Calculated properties

We ran a mean-field microkinetic model on r2SCAN+rVV10//rev-vdW-DF2 (worse than guessing on published processes) on the EBCHDRu/HCOOH thermal ALD process for Ru on Ru(10$\bar{1}$5) (doses: 10 Pa for 2 s then 100 Pa for 10 s, with 5 s purges, PhEt: ethylbenzene, chd: 1,3-cyclohexadiene) (remark: this model missed its lab check; every site acts as a step edge in the model; the precursor already loosens a ligand as it lands; the model has no sink for the precursor's carbon, so any that stays limits growth; no growth of Ru, with solid C favoured; that may be false, as this functional puts deposition too far uphill; a gap in growth may be false, as a full layer can jam in the model) and found that its net Ru growth per cycle (400 °C) is 0.00 atoms/nm². When a pair of substitutional ruthenium (replacing copper) and interstitial oxygen atoms in copper dialuminide [No. 140] (θ phase structure, 96-site supercell) is calculated with RPBE on rescaled r2SCAN geometries (remark: not checked against measurements; may not be converged with the k-mesh; only an order of magnitude, with no vibrational entropy), the log10 of the equilibrium pairing constant (the pairs' concentration over the product of the lone atoms', all per host atom, in dilute solution at 100 °C) is 3.1 and the log10 of the equilibrium pairing constant (the pairs' concentration over the product of the lone atoms', all per host atom, in dilute solution at 400 °C) is 2.4. We ran DFT (PBEsol) on the band of the Si-O stretch of OH bonded to Si (mixed with the motion of the slab's own bonds; bend of OH bonded to Si; the higher in wavenumber of 2 such; 2 modes per cell) at the reacting site after the step O-H* + SiMe3(NEt2) → O-SiMe2(NEt2)* + CH4 on alpha-cristobalite SiO$_{2}$ (101) surface carrying 4.9 × 10¹⁴ single silanols/cm² (1.6 nm² cell) (remark: such values missed their lab check in r2SCAN+rVV10; the product may have lower forms) and found that its harmonic wavenumber (intensity-weighted mean) is 959 cm-1. When the pre-reactive complex for gas-phase ligand exchange between MoF$_{5}$ and BCl$_{3}$ to form MoClF$_{4}$ and BCl$_{2}$F (doublet) is calculated with PW6B95-D3(BJ)//ωB97X-D3(BJ) (remark: not checked against measurements), the enthalpy at 298 K relative to the separated reactants is -16.9 kJ/mol. When an O atom (bonded to 3 Ga; 3.11 Å from the defect) at an O vacancy holding one H (charge +1; as H on metal; the missing O was bonded to 3 Ga; nearest metals Ga at 1.6 Å, Ga at 2.8 Å, Ga at 3.0 Å, Ga at 3.1 Å and Ga at 3.3 Å) in Ga$_{2}$O$_{3}$ (amorphous) is calculated with DFT (r2SCAN) (remark: not checked against measurements; a learned potential made the glass; without the cell's charged background, about 0.2 eV higher per unit of positive charge; with the core hole its sign may differ), the initial-state O 1s binding-energy shift (relative to its element's mean in the defect-free film) is 0.66 eV and the initial-state O 1s binding-energy shift (relative to the same atom without the defect) is 0.29 eV. When a pair made of sulfur on the nitrogen site and zirconium on the aluminum site in wurtzite aluminum nitride (charge -1, spin 1/2, about C1 symmetry, nucleus: Zr with 4 N at 2.13 to 2.50 Å and 1 S at 2.42 Å, part of the defect and with the most spin) is calculated with PBEsol on HSE06 geometries (remark: hardly checked against measurements for such a metal; the ground state is unsure; much of the isotropic part may be the PAW potential's error; the isotropic part is numerically unsure by about 3 MHz; the orbital term is left out, and may be large; the isotropic part lacks core polarization), the isotropic ⁹¹Zr hyperfine coupling a is 44.6 MHz. We ran transition-state theory on PBEsol with r2SCAN+rVV10's prefactor on one Ir adatom on strained Au(111) (ε$_{xx}$ = ε$_{yy}$ = +1.5%) (remark: not checked against measurements; functionals disagree on its spin) and found that its rate per path of hopping in the easiest direction (25 °C) is 4e+09 s⁻¹, its rate per path of hopping in the easiest direction (100 °C) is 1.5e+10 s⁻¹ and its rate per path of hopping in the easiest direction (250 °C) is 6.4e+10 s⁻¹. When an O vacancy near the interface of orthorhombic Hf0.5Zr0.5O2(100) on amorphous Al2O3 (4.2 Å into the amorphous Al2O3 from interface 1, at a site bonded to 3 Al) is calculated with TASK (remark: one site in one model; not converged with the cell's size; a lower structure may be missing; the same calculation in HSE06 missed its lab check), the transition level above valence band of orthorhombic Hf0.5Zr0.5O2 (+2/0) is 3.64 eV.